First-principles data

We ran HSE06 + spin-orbit coupling on the InAs0.9375P0.0625/InAs0.375P0.625 heterojunction grown on InAs0.5P0.5(001) and found that its conduction band offset ΔEc (positive if lower in InAs0.9375P0.0625) is 0.260 eV, its valence band offset ΔEv (positive if lower in InAs0.375P0.625) is 0.269 eV, its theoretical band gap Eg of InAs0.9375P0.0625 is 0.375 eV and its theoretical band gap Eg of InAs0.375P0.625 is 0.903 eV. We ran r2SCAN+rVV10 on Fm-3m NaCl(100) on P42/mnm TiO2(100), fit 3 and found that its work of separation is 0.263 J/m^2, its minimum interfacial distance is 2.39 angstrom and its interface dipole potential is -0.516 eV. When P4_2/mnm SnO2(110) on Fm-3m NaCl(110) is calculated with r2SCAN+rVV10 with HSE06 band edges, the valence band offset ΔEv (positive if lower in NaCl) is -0.108 eV and the conduction band offset ΔEc (positive if lower in NaCl) is -3.94 eV. When R-3m CsICl2(0001) on P63/mmc MoTe2(0001), fit 2 is calculated with r2SCAN+rVV10, the work of separation is 0.171 J/m^2, the minimum interfacial distance is 3.69 angstrom and the interface dipole potential is 0.0358 eV. We ran HSE06 with r2SCAN's spin-orbit shift on the PtO2/PbFI vdW heterojunction and found that its theoretical band gap Eg of PbFI is 2.77 eV and its theoretical band gap Eg of PtO2 is 3.43 eV. We ran r2SCAN+rVV10 with HSE06 band edges on Fm-3m NaCl(110) on I4_1/a SrAu2O4(110) and found that its valence band offset ΔEv (positive if lower in SrAu2O4) is -1.43 eV and its conduction band offset ΔEc (positive if lower in SrAu2O4) is 2.13 eV. When the PtSeS/Mo0.25W0.75Te2 vdW heterojunction is calculated with r2SCAN+rVV10, the interface binding energy is 16.1 meV/Å^2, the interlayer distance d is 3.58 angstrom and the interface dipole energy is 0.227 eV. We ran r2SCAN+rVV10 with HSE06 band edges on a film of P6_3/mmc Ti(0001) on Pc Ag2ZnSiS4(010) (remark: this method failed a lab check: a barrier's change between two metals on one substrate) and found that its φBn is 0.795 eV and its φBp is 2.19 eV.